{"compound": "Sc6RuP2", "space_group": "No. 189", "system": "(10-10) face, 12.4 Å thick", "method": "HSEsol+SOC", "WF [eV]": 2.79}
{"compound": "HoCoGe2", "space_group": "No. 63", "system": "(001) face, 4.1 Å thick", "method": "PBEsol", "WF [eV]": 3.63}
{"compound": "Mg2Ga", "space_group": "No. 155", "system": "(10-10) face, 7.7 Å thick", "method": "PBEsol", "WF [eV]": 3.46}
{"compound": "CrTaC2", "space_group": "No. 123", "system": "(110) face, 6.5 Å thick", "method": "PBEsol", "WF [eV]": 4.05}
{"compound": "Pd6SiSb2", "space_group": "P-62m", "system": "(10-10) surface, 18.1 Å film", "method": "MVS", "WF [eV]": 4.76}
{"compound": "CaCuIn", "space_group": "No. 189", "system": "(10-10) face, 6.4 Å thick", "method": "r²SCAN", "WF [eV]": 2.77}
{"compound": "CuGaAl", "space_group": "No. 129", "system": "(100) face, 16.3 Å thick", "method": "r²SCAN", "WF [eV]": 4.58}
{"compound": "Nb5Bi", "space_group": "No. 65", "system": "(100) face, 6.9 Å thick", "method": "r²SCAN", "WF [eV]": 4.45}
{"compound": "SrCa2Zn3", "space_group": "No. 123", "system": "(110) face, 7.8 Å thick", "method": "HSE06", "WF [eV]": 2.99}
{"compound": "ScNbRuRh", "space_group": "F-43m", "system": "(110) surface, 13.4 Å film", "method": "LDA", "WF [eV]": 4.04}
{"compound": "Ru6Pt", "space_group": "No. 166", "system": "(10-11) face, 9.3 Å thick", "method": "HSE06", "WF [eV]": 4.63}
{"compound": "MgPdGa", "space_group": "No. 107", "system": "(100) face, 8.1 Å thick", "method": "PBEsol", "WF [eV]": 3.88}
{"compound": "W2RuPt", "space_group": "No. 139", "system": "(100) face, 5.8 Å thick", "method": "PBEsol", "WF [eV]": 4.77}
{"compound": "Zr4N5", "space_group": "No. 87", "system": "(100) face, 3.6 Å thick", "method": "MS0", "remark": "doubtful", "WF [eV]": 2.07}
{"compound": "Sc2AsS", "space_group": "No. 166", "system": "(11-20) face, 13.1 Å thick", "method": "HSE06", "WF [eV]": 3.33}
{"compound": "Pt2Cu", "space_group": "No. 63", "system": "(010) face, 11.5 Å thick", "method": "r²SCAN", "WF [eV]": 5.39}
{"compound": "lead dioxide", "space_group": "No. 62", "system": "(100) face, 8.1 Å thick", "method": "PBEsol+D3(BJ)", "WF [eV]": 6.91}
{"compound": "TiNb3CN3", "space_group": "No. 160", "system": "(11-20) face, 4.6 Å thick", "method": "PBEsol", "WF [eV]": 3.87}
{"compound": "Pd3Ag2Sn", "space_group": "No. 65", "system": "(010) face, 12.3 Å thick", "method": "vdW-DF", "WF [eV]": 4.30}
{"compound": "MoAs2", "space_group": "C2/m", "system": "(010) surface, 8.2 Å film", "method": "HSE06", "WF [eV]": 4.65}
{"compound": "Au2Ag8Zn", "space_group": "No. 12", "system": "(001) face, 12.3 Å thick", "method": "r2SCAN+SOC", "WF [eV]": 4.31}
{"compound": "TaAu2Cu", "system": "(110) thin film, ≈8 Å thick, Au → Pd substitution at the outermost Au sites", "method": "HSE06", "WF [eV]": 4.28}
{"compound": "La3Zn2Ga", "space_group": "No. 65", "system": "(100) face, 5.2 Å thick", "method": "r2SCAN+D3(BJ)", "WF [eV]": 2.67}
{"compound": "LaRhAl2", "space_group": "No. 63", "system": "(001) face, 10.9 Å thick", "method": "PBEsol", "WF [eV]": 3.93}